According to PBEsol, intermetallic MgCdSc8Zr2 in #139 (+1.6% (110) biaxial strain) (remark: without LO-TO splitting) has a highest optical phonon frequency at Γ of 250 cm-1.

According to r2SCAN, Cu2AgSbS4 in #121 has a G_VRH of 21.79 GPa, an E_VRH of 59.20 GPa, a C11 of 87.99 GPa, a C12 of 61.55 GPa, a C13 of 60.24 GPa and a C33 of 87.01 GPa.

At the LDA level, MgTe in F-43m (on the lattice of MnTe) shows a computed bandgap energy of 2.36 eV. In experiments on unstrained MgTe (zincblende, F-43m), the band gap is 3.4 eV (direct, low temperature).

At the mBEEF level, TiZr3Se2Te6 in #10 (+1% (001) biaxial strain) shows a density of electronic states g(E) within roughly 0.4 eV on either side of the Fermi level of 0.291 states/eV per atom.

According to r2SCAN, intermetallic WPt2Ni2 in #12 has a density of electronic states g(E) within roughly 0.2 eV on either side of the Fermi level of 0.734 states/eV per atom.

According to r2SCAN, BaSrTe2 (barium strontium telluride) in #123 has a lowest zone-center optical phonon frequency (negative if imaginary) of 45.03 cm-1, a mean κ_lat (T = 300 K) of 5.670 W/m·K, a κL perpendicular to c at 300 K of 5.870 W/m·K, a lattice thermal conductivity in the c direction at 300 K of 5.271 W/m·K and an orientation-averaged phonon thermal conductivity at 300 K for isotopically pure material of 5.806 W/m·K.

According to r²SCAN+D3(BJ), Zn4HgSTe4 in #160 (remark: doubtful: the gap is so narrow that the bands may be inverted) has an electron effective mass m* of 0.08 m_0.

At the HISS level, intermetallic HfMoPt4 in #47 shows a density of electronic states g(E) within roughly 0.2 eV on either side of the Fermi level of 0.367 states/eV per atom.

At the LDA level, Ge2Si in #156 (-2.25% (0001) biaxial strain) shows a strain energy per atom of 14.01 meV per atom and a mean in-plane stress σ∥ (positive = tensile) of -4.800 GPa.

At the PBEsol level, In2GaAl2As5 (indium gallium aluminum arsenide) in #119 shows a computed direct band gap of 0.478 eV.

According to PET-OMat-S (machine-learned potential), AlZnPTe in #160 has a formation energy from the elements of -0.46 eV per atom.

At the HSE06 level, TaPd2P2 (tantalum palladium phosphide) in #164 shows a formation energy from the elements of -0.59 eV per atom.

According to PBEsol, TiPtSi (titanium platinum silicide) in #216 (-0.5% (001) biaxial strain) has a strain energy per atom of 0.617 meV per atom and a mean in-plane stress σ∥ (positive = tensile) of -1.098 GPa.

At the WC level, La2YO3 (lanthanum yttrium oxide) in #164 shows a formation energy from the elements of -2.98 eV per atom.

According to r2SCAN, TaCu2In in Fm-3m (+1% biaxial strain in the (110) plane) (remark: without LO-TO splitting) has a highest optical phonon frequency at Γ of 185 cm-1.

At the HSE06 level, LaGaSe2 (lanthanum gallium selenide) in #4 (pressurized to 4 GPa) shows a V/N of 23.5 A^3/atom.

At the PET-OMat-S (machine-learned potential) level, Lu4P3Sb in #65 shows a bulk elastic modulus of 81 GPa.

According to BLYP, intermetallic CrWMo2Pt8 in #139 has a computed bandgap energy of 0.00 eV.

At the SevenNet-0 (machine-learned potential) level, YSbSe in #139 shows a G_VRH of 21.29 GPa, an E_VRH of 57.23 GPa, a C11 of 101.1 GPa, a C12 of 64.00 GPa, a C13 of 32.09 GPa and a C33 of 96.43 GPa.

According to DD-r²SCANH, InAlGa2P4 in Amm2 (on the lattice of InAlGa2As4) has a computed direct band gap of 1.724 eV.

At the r2SCAN level, Pt7Ni in Fm-3m (+2% biaxial strain in the (001) plane, other dimensions held) shows a lowest zone-center optical phonon frequency (negative if imaginary) of 70.05 cm-1.

According to PET-OMat-S (machine-learned potential), intermetallic FeIn3 in #136 (lattice parameters set to RuIn3 values) has a lowest zone-center optical phonon frequency (negative if imaginary) of 35.56 cm-1.

At the HSE06 level, Hf2RhGa in P4/mmm shows a computed bandgap energy of 0.00 eV.

At the PET-OMat-S (machine-learned potential) level, InGa5Sb6 (indium gallium antimonide) in #156 (-2% (10-10) biaxial strain) shows a lowest zone-center optical phonon frequency (negative if imaginary) of 24.00 cm-1.